First-principles data

BaBe2As2 (space group I4/mmm), (105) surface | r²SCAN+rVV10 | surface formation energy: 0.75 J/m^2
MgAl$_{2}$SnN$_{4}$(111) surface (space group P-42$_{1}$c) | r2SCAN (remark: may be polar) | surface formation energy: 2.51 J/m^2
MnCoP(210) surface (space group Pnma) | r2SCAN | surface formation energy: 1.63 J/m^2
Ba$_{3}$CaCu$_{5}$Ag(001) surface (space group P2$_{1}$/m) | r2SCAN | surface formation energy: 0.36 J/m^2
HgBe$_{3}$I$_{6}$(21-31) surface (space group R-3) | r²SCAN+rVV10 | surface formation energy: 0.22 J/m^2
ZnBeTe2 (space group Pna21), (010) surface | r2SCAN | surface formation energy: 0.32 J/m^2
LuHf2(CN2)N3 (space group C2/m), (001) surface | r2SCAN | surface formation energy: 0.61 J/m^2
Si$_{15}$C$_{17}$(221) surface (space group P-42m) | r2SCAN (remark: may be polar) | surface formation energy: 3.54 J/m^2
Y$_{2}$Rh$_{2}$Si(11-1) surface (space group C2/c) | r2SCAN | surface formation energy: 1.34 J/m^2
Sc$_{2}$ON(101) surface (space group I4$_{1}$/amd) | r2SCAN | surface formation energy: 1.80 J/m^2
NbV3O10 (space group P21), (011) surface | r2SCAN (remark: may be polar) | surface formation energy: 0.60 J/m^2
Cu2NiAl (space group P4mm), (103) surface, no spin | r2SCAN | surface formation energy: 1.83 J/m^2
AgInSn$_{2}$Se$_{2}$S$_{4}$(001) surface (space group I4$_{1}$/amd) | r2SCAN | surface formation energy: 0.27 J/m^2
La3Dy3Cu2Si2S14 (space group P3), (02-21) surface | r²SCAN+rVV10 | surface formation energy: 0.90 J/m^2
RhAl2 (space group Fm-3m), (111) surface | r2SCAN | surface formation energy: 1.30 J/m^2
TiW$_{2}$O$_{6}$(011) surface (space group P2$_{1}$/c) | r2SCAN | surface formation energy: 1.54 J/m^2
Zr$_{2}$GaSi$_{3}$(015) surface (space group Amm2) | r2SCAN | surface formation energy: 1.48 J/m^2
Zr$_{6}$Sn$_{2}$C(010) surface (space group P2$_{1}$/c) | r2SCAN | surface formation energy: 1.69 J/m^2
CsLaAu2Bi2 (space group P63/mmc), (0001) surface | r2SCAN | surface formation energy: 0.30 J/m^2
LiMgZrAl(110) surface (space group F-43m) | r2SCAN | surface formation energy: 1.05 J/m^2
RbNaTlGaF$_{6}$(111) surface (space group F-43m) | r2SCAN | surface formation energy: 0.46 J/m^2
MnP-type platinum monogermanide(001) surface | r2SCAN | surface formation energy: 1.10 J/m^2
Cu$_{3}$Zr$_{8}$N$_{12}$(0001) surface (space group R-3m) | PBEsol | surface formation energy: 0.77 J/m^2
HfTiO$_{4}$ (hafnium titanate) (space group I4$_{1}$/amd), (112) face | r2SCAN | surface formation energy: 1.09 J/m^2
La$_{2}$Lu$_{10}$Mg$_{9}$Ga$_{4}$Ge$_{5}$Ta$_{2}$O$_{48}$(100) surface (space group I-4) | r2SCAN | surface formation energy: 2.60 J/m^2
Fe$_{3}$RuPd$_{12}$(100) surface (space group P4/mmm) | r2SCAN | surface formation energy: 1.86 J/m^2
RaNbO3 (space group Pm-3m), (310) surface | r²SCAN+rVV10 | surface formation energy: 1.58 J/m^2
ScNiAl(301) surface (space group Imma), non-spin-polarized | r2SCAN | surface formation energy: 1.75 J/m^2
C15 LaNi$_{2}$(111) surface (space group Fd-3m), non-spin-polarized | r2SCAN | surface formation energy: 1.08 J/m^2
BaPbTi$_{2}$O$_{6}$(114) surface (space group I4mm) | r2SCAN | surface formation energy: 1.01 J/m^2
Li2CuGa4 (space group P4/mmm), (112) surface | r2SCAN | surface formation energy: 0.74 J/m^2
Cs$_{3}$Ga$_{7}$Ge$_{6}$As$_{4}$(111) surface (space group F-43m) | r²SCAN+rVV10 | surface formation energy: 0.63 J/m^2